Calculated properties

[HISS] HfTiCu (P4/nmm), (110) surface, 4.3 Å film: work function φ = 4.24 eV
[r²SCAN] MgSc2Co (P4/mmm) (remark: doubtful: the average over energy may be far from the value at the Fermi level itself, and can even change the other way): average DOS within approximately ±0.4 eV of the Fermi level = 0.450 states/eV per atom, degree of spin polarisation around EF = 34.89 %
[r2SCAN+rVV10] MgGeF4 (P1) (remark: doubtful): average electron effective mass = 1.73 m0
[HISS] BaPd5Au7 (C2): average DOS within approximately ±0.4 eV of the Fermi level = 0.253 states/eV per atom